HSE06+D3(BJ) predicts that ordered GaSe0.75S0.25 (Cm) has a cell volume per atom of 22.9 Å³ per atom. r²SCAN gives Ta4Pt4SiGe3 (Pm) a crystallographic density Dx of 15.37 g cm⁻³, an avg. NN distance rNN of 2.500 Å, an a of 6.511 Å, a b of 3.838 Å, a c of 7.566 Å and a cell angle beta (conventional cell) of 90.43 °. r²SCAN predicts that the Fe_Mo defect (next to 6 S) in WMo3S6Te2 (P-6m2) (1 in every 9 substituted) (remark: doubtful: the moment doesn't fit the electron count, so bands are partly filled on this k-mesh) has a total spin magnetic moment of the cell of 2.369 Bohr magnetons and a largest atomic spin magnetic moment of 3.363 Bohr magnetons. r²SCAN gives the (100) surface of ZrPt7Si2 (I4/mmm) (6.0 Å film) an electron work function of 5.06 eV. PET-OMAD-S (machine-learned potential) predicts that a Zr4Ru(100) slab (I4/m) (11.7-Å-thick slab) has a surface energy γ of 2.00 J/m^2. EAM (force field) gives CoPtNi3 (I4mm) a cell volume per atom of 11.6 Å³ per atom. BEEF-vdW gives a Rb2CaZn2Se4(010) slab (C2/m) (6.2-Å-thick slab) an ionization energy of 3.81 eV. WC gives the B_C defect (next to 5 Ti and 1 Zr) in TiZrCN (P4mm) (1 in every 8 substituted) (remark: doubtful: it includes the strain energy of another functional's geometry) a substitutional energy of 0.82 eV.